Calculated properties

crystal  space group  method  band gap by HSE06 with spin-orbit coupling [eV]  inversion energy by HSE06 (negative if inverted) [eV]
Ti3Tc2Sn  P-3m1  HSE06 with spin-orbit coupling  0.00  -1.62